Simulation summary

| Compound | Space group | Functional | Result |
|---|---|---|---|
| BaSr$_{2}$MnS$_{4}$ | Cmcm | r2SCAN+rVV10 | electron mass (along a) 0.49 m_e; electron mass (along b) 0.78 m_e; electron mass (along c) 1.2 m_e |
| glaserite-type K$_{3}$ScV$_{2}$O$_{8}$ | - | r2SCAN meta-GGA | electron mass (in the ab plane) 1.3 m_e; electron mass (along c) 3.6 m_e |
| FeCrV$_{2}$O$_{8}$ | C2/m | r2SCAN+U | electron mass (at 8° from a) 37 m_e; electron mass (along b) 43 m_e |
| Ba$_{2}$SrGa$_{2}$O$_{6}$ | I4/mmm | r2SCAN meta-GGA | electron mass (in the ab plane) 0.31 m_e; electron mass (along c) 0.97 m_e |
| TlCrPa$_{2}$O$_{8}$ | Cmmm | r2SCAN meta-GGA | electron mass (along b) 0.55 m_e; electron mass (along a) 1.0 m_e; electron mass (along c) 1.3 m_e |
| C$_{2}$H$_{5}$N$_{9}$O | P2$_{1}$/c | r2SCAN+rVV10 | electron mass (along b) 5.2 m_e; electron mass (at 5° from the normal to the bc plane) 13 m_e; electron mass (at 5° from c) 18 m_e |
| C$_{6}$H$_{4}$B$_{2}$Cl$_{6}$N$_{2}$Se | C2/c | r2SCAN+rVV10 | electron mass (along c) 13 m_e; electron mass (along b) 19 m_e; electron mass (normal to the bc plane) 37 m_e |
| Rb2Cu2PuS4 | C2/m | r2SCAN meta-GGA | electron mass (along a) 6.4 m_e |
| Bi5O7I | Ibca | r2SCAN+rVV10 | electron mass (along b) 0.77 m_e; electron mass (along a) 1.1 m_e; electron mass (along c) 1.3 m_e |
| RbSr$_{2}$BiO$_{5}$ | Immm | r2SCAN meta-GGA | electron mass (along c) 0.51 m_e; electron mass (along a) 0.52 m_e; electron mass (along b) 1.1 m_e |
| C$_{12}$H$_{16}$N$_{2}$O$_{4}$ | P-1 | r2SCAN+rVV10 | electron mass (at 2° from a) 10 m_e; electron mass (at 12° from c) 18 m_e |
| TiP$_{2}$S$_{6}$ | Fdd2 | r2SCAN meta-GGA | electron mass (along c) 2.1 m_e; electron mass (along b) 7.2 m_e; electron mass (along a) 11 m_e |
| TiBrCl | Pmn2$_{1}$ | r2SCAN+U+rVV10 | electron mass (along a) 3.5 m_e; electron mass (along b) 4.8 m_e |
| C$_{10}$H$_{8}$CdCl$_{2}$N$_{2}$ | C2/c | r2SCAN+rVV10 | electron mass (at 5° from the normal to the ab plane) 2.3 m_e; electron mass (at 5° from a) 8.4 m_e; electron mass (along b) 18 m_e |
| diaspore (AlO(OH)) | Pnma | r2SCAN meta-GGA | electron mass (along a) 0.41 m_e; electron mass (along b) 0.42 m_e; electron mass (along c) 0.42 m_e |
| CsEuSiS$_{4}$ | P2$_{1}$2$_{1}$2$_{1}$ | r2SCAN+rVV10 | electron mass (along a) 7.6 m_e; electron mass (along b) 15 m_e |
| K$_{2}$NdYS$_{4}$ | P2/m | r2SCAN+rVV10 | electron mass (along b) 0.52 m_e; electron mass (at 2° from a) 0.57 m_e; electron mass (at 2° from the normal to the ab plane) 0.78 m_e |
| NaPdAlF$_{6}$ | P-31c | r2SCAN meta-GGA | electron mass (in the ab plane) 22 m_e |
| NaAcPdO$_{3}$ | Immm | r2SCAN meta-GGA | electron mass (along a) 0.18 m_e; electron mass (along c) 7.2 m_e; electron mass (along b) 8.1 m_e |
| Ca3GaN3 | P21/c | r2SCAN meta-GGA | electron mass (at 26° from [101]) 0.34 m_e; electron mass (across that direction) 0.31 m_e |
| RaSiN$_{2}$ | Cmce | r2SCAN meta-GGA | electron mass (along b) 0.21 m_e; electron mass (along c) 0.39 m_e; electron mass (along a) 0.41 m_e |
| MgCrO4·11H2O | P-1 | r2SCAN+rVV10 | electron mass (along [1−10]) 12 m_e; electron mass (along [110]) 20 m_e |
| K$_{2}$Tl$_{2}$SnBr$_{6}$ | C2/m | r2SCAN+rVV10 | electron mass (at 12° from the normal to the ab plane) 0.36 m_e; electron mass (along b) 0.39 m_e; electron mass (at 12° from a) 1.7 m_e |
| CdZrWO$_{6}$ | P4$_{2}$nm | r2SCAN meta-GGA | electron mass (in the ab plane) 1.6 m_e; electron mass (along c) 1.8 m_e |